Simulation summary

r2SCAN gives an O atom (bonded to 1 In and 2 Ga; 2.83 Å from the defect) at an O vacancy holding one H (charge -1; as H on metal; the missing O was bonded to 2 In and 2 Ga; nearest metals In at 1.8 Å, Ga at 2.0 Å, In at 2.1 Å, Ga at 2.5 Å and Ga at 3.7 Å) in a-In-Ga-O (cation ratio In:Ga = 1:2) (remark: not checked against measurements; a learned potential made the glass; metals trap two of the electrons, and in HSE06 such forms are almost never as stable as charge +1; without the cell's charged background, about 0.2 eV higher per unit of positive charge; with the core hole its sign may differ) an initial-state O 1s binding-energy shift (relative to its element's mean in the defect-free film) of -0.68 eV and an initial-state O 1s binding-energy shift (relative to the same atom without the defect) of -0.01 eV.

r2SCAN predicts that an O atom (bonded to 2 In and 1 Ga; 2.94 Å from the defect) at interstitial H (charge -1; as a hydroxyl; nearest metals Ga at 2.1 Å, Ga at 2.3 Å, In at 2.4 Å, Zn at 2.7 Å and Zn at 3.2 Å) in amorphous indium gallium zinc oxide with an atomic ratio of In:Ga:Zn = 2:3:1 (remark: not checked against measurements; a learned potential made the glass; the structure isn't a minimum in HSE06; metals trap two of the electrons, and in HSE06 such forms are almost never as stable as charge +1; without the cell's charged background, about 0.2 eV higher per unit of positive charge; with the core hole its sign may differ) has an initial-state O 1s binding-energy shift (relative to its element's mean in the defect-free film) of -0.45 eV and an initial-state O 1s binding-energy shift (relative to the same atom without the defect) of -0.08 eV.